Calculated properties

Q: What does DFT (r2SCAN) give for interstitial O in non-crystalline InGaZnO$_4$ (charge -2, as an oxide ion, with O bonded to Ga at 1.81 Å, Zn at 1.90 Å, Zn at 1.96 Å) (remark: a learned potential made the glass)?
A: The maximum harmonic wavenumber ν̃_max of the defect atoms, host held fixed is 677 1/cm and the net charge on that O (Bader partitioning) is -1.32 e.